Computed values

crystal & system & method & remark & initial-state In 1s binding-energy shift (relative to its element's mean in the defect-free film) [eV] & initial-state In 1s binding-energy shift (relative to the same atom without the defect) [eV] \\
\hline
amorphous In-Ga-Zn oxide (In:Ga:Zn = 2:1:1) & In atom (bonded to 5 O; 2.75 Å from the defect) at interstitial H (charge -1; as a hydroxyl; nearest metals Ga at 2.4 Å, In at 2.7 Å, In at 2.7 Å, In at 2.8 Å and In at 2.8 Å) & r2SCAN & not checked against measurements; a learned potential made the glass; metals trap two of the electrons, and in HSE06 such forms are almost never as stable as charge +1; without the cell's charged background, about 0.2 eV higher per unit of positive charge; with the core hole its sign may differ & -0.40 & -0.19 \\